{"formula": "Heusler MnCo2Si", "sg": "Fm-3m", "case": "+0.5% biaxial strain in the (001) plane", "xc": "PBEsol+SOC", "density of states within about 0.2 eV of the Fermi level [states/eV per atom]": 0.302, "largest spin moment on one atom [μB]": 2.950, "largest orbital moment on one atom, in size [μB]": 0.027, "measured": "unstrained MnCo2Si (L21, Fm-3m): ordered moment = 3.6 μB (for Mn)"}
{"formula": "CaLaIrIn", "sg": "Amm2", "xc": "PBEsol", "density of states within about 0.2 eV of the Fermi level [states/eV per atom]": 0.598, "mean Fermi velocity [10⁵ m/s]": 3.721, "shear modulus (Hill average) [GPa]": 25.05, "Young's modulus (Hill average) [GPa]": 65.87, "Drude plasma energy (mean over directions) [eV]": 3.307, "resistivity times mean free path, ρλ (mean over directions) [10⁻¹⁶ Ω m²]": 20.53}
{"formula": "L21 YPd2Sn", "case": "external pressure of 7.5 GPa", "xc": "SOGGA", "density of states within about 0.2 eV of the Fermi level [states/eV per atom]": 0.495, "mean Fermi velocity [10⁵ m/s]": 4.975}
{"formula": "intermetallic V3Mo2Pd", "sg": "P4/mmm", "xc": "r2SCAN", "density of states within about 0.2 eV of the Fermi level [states/eV per atom]": 1.006, "Drude plasma energy (mean over directions) [eV]": 4.007, "Drude plasma energy (in the basal plane) [eV]": 3.983, "Drude plasma energy (along c) [eV]": 4.056, "resistivity times mean free path, ρλ (mean over directions) [10⁻¹⁶ Ω m²]": 11.20, "resistivity times mean free path, ρλ (in the basal plane) [10⁻¹⁶ Ω m²]": 10.91}
{"formula": "CSi7", "sg": "R3", "xc": "GFN1-xTB (tight binding)", "remark": "doubtful: the cells may differ in a second way, such as a distortion that only some of them made, so their differences needn't come from the stated change", "density of states within about 0.2 eV of the Fermi level [states/eV per atom]": 0.243}
{"formula": "Sc2SiTe", "sg": "R-3m", "case": "+2% biaxial strain in the (10-10) plane", "xc": "PBEsol", "density of states within about 0.2 eV of the Fermi level [states/eV per atom]": 0.238, "mean Fermi velocity [10⁵ m/s]": 5.254, "energy relative to the unstrained cell [meV/atom]": 6.680, "mean in-plane stress, positive in tension [GPa]": 2.323}
{"formula": "Hf2O (hafnium oxide)", "sg": "P42/mnm", "xc": "HSE06", "density of states within about 0.2 eV of the Fermi level [states/eV per atom]": 0.309}
{"formula": "ordered Mg0.5Zn0.5Ti", "sg": "P4mm", "xc": "vdW-DF2", "density of states within about 0.2 eV of the Fermi level [states/eV per atom]": 1.089, "mean Fermi velocity [10⁵ m/s]": 2.280}
{"formula": "Sr2GaO4 (strontium gallium oxide)", "sg": "I4/mmm", "case": "at the lattice parameters of Sr2AlO4", "xc": "HSE06", "remark": "doubtful: the average over energy may be far from the value at the Fermi level itself, and can even change the other way", "density of states within about 0.2 eV of the Fermi level [states/eV per atom]": 0.900}
{"formula": "B2 NiAl", "sg": "Pm-3m", "case": "+3% shear strain between [110] and [001]", "xc": "MS-PBEl", "density of states within about 0.2 eV of the Fermi level [states/eV per atom]": 0.412, "mean Fermi velocity [10⁵ m/s]": 7.061, "energy relative to the unstrained cell [meV/atom]": 4.666, "shear stress [GPa]": 4.167}
{"formula": "intermetallic Fe2Pt", "sg": "Cmmm", "case": "at the lattice parameters of Fe2Co", "xc": "HISS", "density of states within about 0.2 eV of the Fermi level [states/eV per atom]": 0.247, "spin polarisation near the Fermi level [%]": -14.59, "largest spin moment on one atom [μB]": 3.281}
{"formula": "TiV2Si2C5", "sg": "P3m1", "case": "at the lattice parameters of TiNb2Si2C5", "xc": "LDA", "density of states within about 0.2 eV of the Fermi level [states/eV per atom]": 0.538}